ScRhGa [Pnma] by MACE-MPA-0 (machine-learned potential) → minimum optical phonon frequency ω_min at the Γ point (imaginary modes negative) 67.94 cm^-1
CePt2Zn3 [P6/mmm, no. 191] by MACE-MPA-0 (machine-learned potential) → minimum optical phonon frequency ω_min at the Γ point (imaginary modes negative) 71.37 cm^-1
C15 Cr2Zr by MACE-MPA-0 (machine-learned potential) → minimum optical phonon frequency ω_min at the Γ point (imaginary modes negative) 177.4 cm^-1
magnesium tin nitride [Cm, no. 8] by SevenNet-l3i5+D3(BJ) (machine-learned potential) → minimum optical phonon frequency ω_min at the Γ point (imaginary modes negative) 101.5 cm^-1
CrIr4 [I4/m, no. 87] by MACE-MPA-0 (machine-learned potential) → minimum optical phonon frequency ω_min at the Γ point (imaginary modes negative) 105.2 cm^-1
RhAgIr6 [P4/mmm] by DFT-HSE06 → minimum optical phonon frequency ω_min at the Γ point (imaginary modes negative) 97.02 cm^-1
HfIr6V [Fm-3m, no. 225] by SevenNet-0 (machine-learned potential) → minimum optical phonon frequency ω_min at the Γ point (imaginary modes negative) 41.19 cm^-1
CoNbPtRu [Pmmm, no. 47] by PET-OMat-S (machine-learned potential) → minimum optical phonon frequency ω_min at the Γ point (imaginary modes negative) 116.9 cm^-1
Hg3Te5Zn2 [Cm, no. 8] by Stillinger-Weber (force field) → minimum optical phonon frequency ω_min at the Γ point (imaginary modes negative) 41.11 cm^-1
TaFeNi2 [P4/mmm] by DFT-HSE06 (remark: doubtful: the cell isn't fully relaxed) → minimum optical phonon frequency ω_min at the Γ point (imaginary modes negative) 74.29 cm^-1
AgAu2In2Ni [P3m1, no. 156] by DFT-HSE06 → minimum optical phonon frequency ω_min at the Γ point (imaginary modes negative) 42.66 cm^-1
Mg4Se5Zn [R3m, no. 160] by DFT-PBEsol → minimum optical phonon frequency ω_min at the Γ point (imaginary modes negative) 32.71 cm^-1, average ε∞ 5.233, n_avg (long-wavelength limit, mean over directions) 2.288
tin(IV) oxide [P4_2/mnm, no. 136], on the lattice of TiO2 by DFT-PBEsol → minimum optical phonon frequency ω_min at the Γ point (imaginary modes negative) -176.4 cm^-1, average ε∞ 3.823, n_avg (long-wavelength limit, mean over directions) 1.955, refractive index difference ne − no 0.047 [measured: unstrained SnO2 (P42/mnm): electronic permittivity = 4.1 (approximate value), refractive index = 1.997 (at 589 nm); unstrained SnO2 (cassiterite (rutile), P42/mnm): size of the birefringence = 0.097 (at 589 nm)]
Ba2NbO6Sc [Amm2, no. 38], -1.5% biaxial strain in the (010) plane by DFT-PBEsol → minimum optical phonon frequency ω_min at the Γ point (imaginary modes negative) 86.70 cm^-1
Cd3MgO6Zn2 [Cm, no. 8] by MACE-MPA-0 (machine-learned potential) → minimum optical phonon frequency ω_min at the Γ point (imaginary modes negative) 45.86 cm^-1
Al4CoY [Cmcm, no. 63] by PET-OMat-S (machine-learned potential) → minimum optical phonon frequency ω_min at the Γ point (imaginary modes negative) 114.4 cm^-1
MnZn2 [P4/mmm, no. 123] by PET-OMat-S (machine-learned potential) (remark: not the ground state) → minimum optical phonon frequency ω_min at the Γ point (imaginary modes negative) 37.23 cm^-1
Pu2Au2In [P4/mbm] by PET-OMat-S (machine-learned potential) (remark: not the ground state) → minimum optical phonon frequency ω_min at the Γ point (imaginary modes negative) 37.93 cm^-1
CoRu4 [Immm, no. 71] by PET-OMat-S (machine-learned potential) → minimum optical phonon frequency ω_min at the Γ point (imaginary modes negative) 122.8 cm^-1
HInO3Se [P-1, no. 2] by SevenNet-0 (machine-learned potential) → minimum optical phonon frequency ω_min at the Γ point (imaginary modes negative) 44.89 cm^-1
C3H5N5 [P21/c], at 2 GPa by rVV10 → minimum optical phonon frequency ω_min at the Γ point (imaginary modes negative) 40.89 cm^-1
CuNb5 [P4/mmm, no. 123] by DFT-PBEsol → minimum optical phonon frequency ω_min at the Γ point (imaginary modes negative) 82.74 cm^-1
As4O7S [P-1, no. 2] by MACE-MPA-0+D3(BJ) (machine-learned potential) → minimum optical phonon frequency ω_min at the Γ point (imaginary modes negative) 41.94 cm^-1
NaMg5 [P6/mmm] by DFT-r2SCAN → minimum optical phonon frequency ω_min at the Γ point (imaginary modes negative) -58.17 cm^-1
MoNb4Zr4 [I4/mmm, no. 139] by PET-OMat-S (machine-learned potential) → minimum optical phonon frequency ω_min at the Γ point (imaginary modes negative) 32.15 cm^-1
Co2B3 [P63/mmc] by HISS → minimum optical phonon frequency ω_min at the Γ point (imaginary modes negative) 157.4 cm^-1
C11H15CuCl2N2O2 [P1], at 1 GPa by rVV10 (remark: doubtful: the cell isn't fully relaxed) → minimum optical phonon frequency ω_min at the Γ point (imaginary modes negative) 41.57 cm^-1
Ba3FeNb2O9 [P-3m1, no. 164] by DFT-PBEsol → minimum optical phonon frequency ω_min at the Γ point (imaginary modes negative) 95.60 cm^-1
AsBrTe [P2_1/m, no. 11] by PET-OMat-S+D3(BJ) (machine-learned potential) → minimum optical phonon frequency ω_min at the Γ point (imaginary modes negative) 57.30 cm^-1
Al4Ba [I4/mmm, no. 139], -1.5% biaxial strain in the (001) plane by DFT-r2SCAN → minimum optical phonon frequency ω_min at the Γ point (imaginary modes negative) 87.05 cm^-1
C4OSn5 [R-3m, no. 166] by SevenNet-l3i5 (machine-learned potential) → minimum optical phonon frequency ω_min at the Γ point (imaginary modes negative) -302.0 cm^-1
RhSSb [Pmn2_1, no. 31] by PET-MAD-S 1.6 (machine-learned potential) → minimum optical phonon frequency ω_min at the Γ point (imaginary modes negative) 108.9 cm^-1